DFT results

DFT-r2SCAN predicts that Bi2ScAlO6 in R3 (remark: doubtful: it includes the strain energy of another functional's geometry) has an energy relative to the composition-weighted average of BiAlO3 and BiScO3 in their R3c forms of 10.31 meV/atom.